Calculated properties

- bare NiAl(110), surface Al atom (bonded to 6 Ni and 4 Al, and to Cl and W of the adsorbate; 0.1 Å above the adsorbate-free surface's top heavy atom) beside intact adsorbed WCl6, coverage 1.08 per nm²: r²SCAN+rVV10 (remark: partly dissociated, with a bond stretched by over 18%; may be in another magnetic state; at best metastable, as a reacted form is lower) d_min(Al–Ni) 2.46 Å, length of the longest aluminum–nickel bond 2.57 Å, length of the shortest aluminum–aluminum bond 2.88 Å, length of the longest aluminum–aluminum bond 3.02 Å, Al(surface)-Cl(adsorbate) bond distance 2.35 Å, Al(surface)-W(adsorbate) bond distance 3.04 Å